First-principles data

Within r2SCAN meta-GGA, gamma-GaSe (space group R3m) (+2% biaxial strain in the (0001) plane) is found to have a hole conductivity effective mass (directional harmonic mean) of 0.261 m_0. Experimentally, GaSe (phase not stated) has a hole mass of 0.5 m_e (density-of-states, approximate value, p-type, Hall constant). HgCs2Cl4 (space group #4) was studied in DFT (PBEsol) (remark: doubtful), where its hole conductivity effective mass (directional harmonic mean) equals 1.414 m_0. Within DFT (PBEsol), ZnMgSi2As4 (space group #82) (-3.6% uniaxial strain parallel to [110]) is found to have a hole conductivity effective mass (directional harmonic mean) of 0.203 m_0, a strain energy of 8.466 meV per atom and a longitudinal stress in uniaxial tension (+) or compression (−) of -3.380 GPa. Zn2Hg2CdS5 (space group #44) (+1.5% biaxial (010) strain at constant perpendicular cell length) was studied in DFT (PBE), where its hole conductivity effective mass (directional harmonic mean) equals 0.199 m_0, its strain energy equals 3.696 meV per atom and its direction-averaged in-plane stress σ_ip (positive for tension) equals 1.780 GPa. Al4AsSb2P (space group #6) was studied in r2SCAN meta-GGA, where its hole conductivity effective mass (directional harmonic mean) equals 0.236 m_0. Within DFT (PBE), CSi3O8 (space group Fmm2) (remark: doubtful) is found to have a hole conductivity effective mass (directional harmonic mean) of 1.520 m_0. Au3CsO2 (space group #164) was studied in vdW-DF-cx (remark: doubtful: it relaxed to a cell whose proportions differ from the given one's by over 8%), where its hole conductivity effective mass (directional harmonic mean) equals 0.458 m_0. MgGeAs2 (space group #33) was studied in DFT (PBEsol), where its hole conductivity effective mass (directional harmonic mean) equals 0.173 m_0. Within GLLB-SC, AlSc2N3 (space group #164) (+2.4% uniaxial strain parallel to [0001]) is found to have a hole conductivity effective mass (directional harmonic mean) of 0.518 m_0. Within LAK, ZrPbO3 (space group #38) ((001) plane strained biaxially by +1.6%) (remark: doubtful) is found to have a hole conductivity effective mass (directional harmonic mean) of 0.677 m_0. Within DFT (PBEsol), Ge2SeTe (space group Cm) (+1% biaxial strain in the (010) plane) is found to have a hole conductivity effective mass (directional harmonic mean) of 0.088 m_0, a strain energy of 1.316 meV per atom and a direction-averaged in-plane stress σ_ip (positive for tension) of 0.933 GPa. ZrTi2HfO8 (space group #25) ([010], [001] shear strain component = +5.4%) was studied in DFT (PBEsol), where its hole conductivity effective mass (directional harmonic mean) equals 1.753 m_0, its strain energy equals 3.347 meV per atom and its shear stress σ_s equals 1.636 GPa.